We ran DFT-PBEsol on orthorhombic Cs₂LiAgBrCl₃ (Pmm2) and found that its incompressibility is 20 GPa.

When tetragonal Ag₂ZnSnS₄ (silver zinc tin sulfide) (I4̄2m) is calculated with vdW-DF-cx, the incompressibility is 63 GPa.

When triclinic CuAuB₂S₄ (P1) is calculated with DFT-r2SCAN, the incompressibility is 61 GPa.

When monoclinic ZnCd₄S₂Te₃ (Cm) is calculated with PET-OMat-S (machine-learned potential), the incompressibility is 41 GPa.

We ran DFT-PBEsol on orthorhombic AlGaBi₂O₈ (Immm) and found that its incompressibility is 175 GPa.

We ran PET-OMAD-S (machine-learned potential) on tetragonal Pt₄Ag₅ (I4/mmm) and found that its incompressibility is 168 GPa.

When orthorhombic ZrNi₆Pt₂ (Immm) is calculated with EAM (force field), the incompressibility is 177 GPa.

We ran PET-OMat-S (machine-learned potential) on monoclinic InGa₆P₃NSb₃ (Cm) and found that its incompressibility is 57 GPa.

When orthorhombic CuAl₂PSe₂ (F222) is calculated with PET-OMat-S (machine-learned potential), the incompressibility is 70 GPa.

When tetragonal FePt₈ (I4/mmm) is calculated with MACE-MPA-0 (machine-learned potential), the incompressibility is 253 GPa.

We ran PET-MAD-S 1.6 (machine-learned potential) on FrKScAgCl6 (F-43m) and found that its incompressibility is 32 GPa.

We ran PET-OMAD-S+D3(BJ) (machine-learned potential) on monoclinic Mg₆SeS₅ (Pm) and found that its incompressibility is 57 GPa.

When monoclinic Hf₂Ta₃VC₆ (C2/m) is calculated with DFT-PBEsol, the incompressibility is 299 GPa.

When orthorhombic HfIr₂Ga (Fmmm) is calculated with DFT-r2SCAN, the incompressibility is 237 GPa.

We ran PET-MAD-S 1.6 (machine-learned potential) on tetragonal WPt₄ (I4/m) and found that its incompressibility is 258 GPa.

We ran DFT-PBEsol on rhombohedral BaSrSbCl (R3m) and found that its incompressibility is 23 GPa.

When cubic PdPt₃Cu₄ (Im3̄m) is calculated with DFT-PBEsol, the incompressibility is 217 GPa.

When cubic Rh₄NiPt₃Ge₄ (P4̄3m) is calculated with PET-OMat-S (machine-learned potential), the incompressibility is 179 GPa.

We ran PET-MAD-S 1.6 (machine-learned potential) on orthorhombic BaZn₂Ga₅ (Immm) and found that its incompressibility is 53 GPa.

When monoclinic Co₂Ag₂Cu (C2/m) is calculated with PET-OMat-S (machine-learned potential), the incompressibility is 117 GPa.

When EuAuZn2Ge (Fmm2) is calculated with DFT-r2SCAN, the incompressibility is 79 GPa.

When Ga3Al4N3As4 (Imm2) is calculated with PET-MAD-S 1.6 (machine-learned potential), the incompressibility is 102 GPa.

When Ba3As2O2Se6 (P-3m1) is calculated with DFT-PBEsol, the incompressibility is 30 GPa.

We ran DFT-r2SCAN on tetragonal Ta₈Ni₃Pt (P422) and found that its incompressibility is 236 GPa.

We ran DFT-r2SCAN on thortveitite-type cadmium pyrovanadate and found that its incompressibility is 96 GPa.

When cubic Ag₁₂In₃Au (Im3̄m) is calculated with PET-OMat-S (machine-learned potential), the incompressibility is 83 GPa.

We ran DFT-PBEsol on alpha-calcium fluoride and found that its incompressibility is 87 GPa. In the lab, it shows a bulk modulus of 86.3 GPa (fluorite, 298 K, adiabatic, from single-crystal constants).

We ran PET-MAD-S 1.6 (machine-learned potential) on tetragonal Mg₈Hf₃ZrPb₄ (I4/mmm) and found that its incompressibility is 60 GPa.

We ran MEAM (force field) on CoNi4Al5 (C2/m) (remark: doubtful: it relaxed to a cell whose proportions differ from the given one's by over 8%) and found that its incompressibility is 157 GPa.

When monoclinic Ra₂NaAg₃Si₂S₈ (P2) is calculated with PET-MAD-S 1.6 (machine-learned potential), the incompressibility is 45 GPa.

We ran DFT-r2SCAN on Mo6SbAs (Pm-3) and found that its incompressibility is 240 GPa.

We ran PET-OMAD-S (machine-learned potential) on orthorhombic TiRh₂Sn (Immm) and found that its incompressibility is 191 GPa.